Calculations on a Clᵢ center in orthorhombic Sc₃RhO (space group Cmcm) with DFT (r2SCAN) (remark: with one O atom pushed out of its site) yield a relaxation volume Ω_rel of an interstitial chlorine atom of 28.2 Å^3.
With DFT (PBEsol), we obtain for the (0001) face of hexagonal ScVB₄ (space group P6/mmm) a work function φ of 3.29 eV.
With DFT (r2SCAN), we obtain for the (301) surface of AgAl8 (space group I4/mmm) a surface energy γ of 0.87 J m-2.
With DFT (r2SCAN), we obtain for triclinic Mg₈Hg₃RuS₁₂ (space group P1) a calculated density of 3.79 g/cm³, an energy relative to the most stable decomposition products of 159 meV per atom and an E_coh per atom of 3.45 eV per atom.
Calculations on rhombohedral TlBiO₃ (space group R3c) with hybrid DFT (HSE06) yield a calculated Eg^dir of 2.85 eV, a calculated fundamental gap including spin–orbit effects of 2.73 eV, a calculated density of 9.75 g/cm³ and an energy relative to the most stable decomposition products of 36 meV per atom.
With DFT (r2SCAN), we obtain for MgVO3 (space group P-1) (element: O, face: (1 1 1)) a formation energy of a surface O vacancy of 4.69 eV.
With r2SCANh, we obtain for triclinic YIn₂₄Al₇N₃₂ (space group P1) a magnetization M of 0.00 μB per atom.
Calculations on hexagonal NdHBr₂ (space group P6₃/mmc) with r2SCAN+rVV10 yield a bulk modulus B0 of 28 GPa.
With DFT (r2SCAN), we obtain for TiNb2C3 (space group P-3m1) a shear modulus μ of 211 GPa and a tensile modulus of 511 GPa.
With the study of a defect in DD-RSH-CAM (with r2SCAN+rVV10's lattice and size correction), we obtain for a Brᵢ center in alpha-tetraarsenic tetrasulfide an EC − ED (DD-RSH-CAM) of 1.95 eV, a DD-RSH-CAM acceptor transition level of the defect relative to the valence band maximum of 1.12 eV and a DD-RSH-CAM depth of the defect's deepest level from the nearer band edge of 1.12 eV.
Calculations on orthorhombic La₂Ni₂Ag (space group Cmmm) with DFT (r2SCAN) yield an enthalpy of formation of -0.30 eV per atom.
Calculations on CaCuAs (space group P63/mmc) with DFT (r2SCAN) (remark: −2.42 eV on another face) yield an adsorption energy E_ads of Cl at the r2SCAN level of -2.67 eV.